formula; space group; system; functional; remark; κ_ph at T = 200 K [W/m-K]; κ_ph at T = 400 K [W/m-K]; κ_ph at T = 600 K [W/m-K]
3C-SiC; F-43m; W on C's site, charge +2, W relaxed off the site, no free-carrier scattering, 1e20 defects/cm³; HSE06 (partly with r²SCAN force constants) + T-matrix and Boltzmann transport; "the same calculation in r2SCAN missed its lab check on dopants that give free carriers; the defect's scattering is probably a little low; may not be converged in the phonon mesh; from a small supercell, whose images affect the defect strongly"; 157; 115; 91.5
AlN (aluminium nitride); -; point defect Cl_N, neutral charge state, relaxed off-site Cl, defect density 1e20 cm^-3, orientation-averaged; PBEsol (partly with r²SCAN force constants) + T-matrix and Boltzmann transport; "the same calculation in r2SCAN missed its lab check; the change in the bonds probably reaches beyond the atoms calculated"; 109; 70.5; 54.6
rutile tin(IV) oxide; P42/mnm, #136; point defect N_O, uncharged, 1 unpaired spin per defect, 1×10^20 defects per cm³, mean over directions; PBEsol (partly with r²SCAN force constants) + T-matrix and Boltzmann transport; "the same calculation in r2SCAN missed its lab check; leaves out scattering by the defect's spin or reorientation"; 60.2; 26.1; 16.5
MgO (magnesium monoxide); -; point defect Sb_Mg, defects of charge +1 at 1 × 10²⁰ cm⁻³, no scattering by free electrons or holes; HSE06 (partly with r²SCAN force constants) + T-matrix and Boltzmann transport; "the same calculation in r2SCAN missed its lab check on dopants that give free carriers; the defect's scattering is probably a little low"; 50.3; 28.5; 19.5
α-gallium sesquioxide; -; point defect C_O, charge state +4, off-site C (interstitial–vacancy-like), free-carrier scattering neglected, defect concentration 1×10²⁰ cm⁻³, directionally averaged; r²SCAN + T-matrix and Boltzmann transport; "this method missed its lab check on dopants that give free carriers; the defect's scattering is probably a little low"; 13.9; 8.04; 5.87
diamond (carbon); -; point defect Cr_C, charge state 0, 2 unpaired spins, defect concentration 1e20 cm⁻³; r²SCAN + T-matrix and Boltzmann transport; "this method missed its lab check; leaves out scattering by the defect's spin or reorientation"; 969; 493; 422
Si (elemental silicon); -; point defect Sb_Si, defects of charge +1 at 1 × 10²⁰ cm⁻³, no scattering by free electrons or holes; r²SCAN + T-matrix and Boltzmann transport; this method missed its lab check on dopants that give free carriers; 105; 59.8; 42.5
Ge (germanium); -; point defect Ga_Ge, defects of charge -1 at 1 × 10²⁰ cm⁻³, no scattering by free electrons or holes; HSE06 (partly with r²SCAN force constants) + T-matrix and Boltzmann transport; the same calculation in r2SCAN missed its lab check on dopants that give free carriers; 95.2; 46.0; 29.8
AlSb (aluminium antimonide); -; point defect B_Al, 1 × 10²⁰ neutral defects per cubic centimeter; PBEsol (partly with r²SCAN force constants) + T-matrix and Boltzmann transport; the same calculation in r2SCAN missed its lab check; 40.9; 20.8; 13.7
ZnInGaO4 (IGZO); R3m, #160; point defect As_In, direction-averaged, ordered cell, neutral charge state, n_def = 1×10^20 cm^-3; r²SCAN + T-matrix and Boltzmann transport; "this method missed its lab check; the real, disordered material conducts heat much less well"; 33.7; 15.0; 9.86
zinc-blende GaAs; F-43m; Er on Ga's site, neutral, 1e20 defects/cm³; r²SCAN + T-matrix and Boltzmann transport; this method missed its lab check; 27.4; 16.1; 11.5
zinc-blende Ge0.5Si0.5; -; point defect O_i, ordered model, charge q = 0, n_def = 1×10²⁰ cm⁻³; HSE06 (partly with r²SCAN force constants) + T-matrix and Boltzmann transport; "the same calculation in r2SCAN missed its lab check; from a small supercell, whose images affect the defect strongly; the real, disordered material conducts heat much less well; rough, as an atom is too loosely held to be harmonic"; 92.7; 53.5; 39.4
α-Al2O3; R-3c; Be on Al's site, charge +3, Be relaxed off the site, no free-carrier scattering, 1e20 defects/cm³, averaged over directions; HSE06 (partly with r²SCAN force constants) + T-matrix and Boltzmann transport; "the same calculation in r2SCAN missed its lab check on dopants that give free carriers; the defect's scattering is probably a little low"; 45.5; 20.7; 14.2
c-boron nitride; -; point defect H_i, charge 0, 1 unpaired e⁻, defect conc. 1E20/cm³; HSE06 (partly with r²SCAN force constants) + T-matrix and Boltzmann transport; "the same calculation in r2SCAN missed its lab check; leaves out scattering by the defect's spin or reorientation; from a small supercell, whose images affect the defect strongly"; 1160; 438; 335
beta-trisilicon tetranitride; -; point defect Li_Si, q = -3, defect density 1×10²⁰ cm⁻³, without phonon-carrier scattering, orientational average; r²SCAN + T-matrix and Boltzmann transport; "this method missed its lab check on dopants that give free carriers; the defect's scattering is probably a little low; this method makes the pure crystal's conductivity far too high"; 158; 81.1; 56.1
bromellite (beryllium monoxide); -; point defect Hf_Be, q = +2, defect density 1×10²⁰ cm⁻³, without phonon-carrier scattering, orientational average; HSE06 (partly with r²SCAN force constants) + T-matrix and Boltzmann transport; "the same calculation in r2SCAN missed its lab check on dopants that give free carriers; the defect's scattering is probably a little low; rough, as a distortion around the defect is nearly unstable"; 132; 113; 87.7